{"formula": "aqueous conversion of [Ce(C2H5NO2)2(OH)2(H2O)4]²⁺ (dodecahedral, singlet, ligand bound by 2 carboxyl O, protonated at amine N ×2) to [CeO(C2H5NO2)2(H2O)3]²⁺ (octahedral, singlet, ligand bound by 2 carboxyl O, protonated at amine N ×2)", "case": "balanced by liquid water; ligand, in any protonation state: glycinate", "xc": "ωB97M-V/SMD//B3LYP-D4 with no outer waters", "remark": "not checked against measurements", "standard Gibbs energy change at 25 °C [kJ mol⁻¹]": 5.1}
{"formula": "ferroelectric Pca2_1 ZrO2(001) film sandwiched between Mo(110) electrodes under short-circuit conditions", "case": "8 cation planes (abrupt, single domain), bcc molybdenum strained to the film, P with respect to cubic fluorite, 1/2 O vacancy and 1/2 F addition per outermost cation at the top interface, P pointing toward the top interface", "xc": "PBEsol with a finer k-mesh on r²SCAN+rVV10 geometries", "remark": "the same calculation in HSE06 missed its lab check", "electron injection barrier at the electrode from which the polarization points away [eV]": 1.22, "Φn (P pointing toward the interface) [eV]": 1.38, "hole injection barrier at the electrode from which the polarization points away [eV]": 2.62, "Schottky barrier for holes ΦBp (P toward the contact) [eV]": 2.46}